DFT results

DD-PBE0 on HSE06 geometries predicts that an aluminum interstitial defect in silicon (charge +2, spin 1/2, about Td symmetry, nucleus: Si with 4 Si at 2.35 to 2.36 Å, 4.85 Å from the atom with the most spin, mean of 4 alike) has a net spin within the atom's Voronoi cell of 0.050 electrons.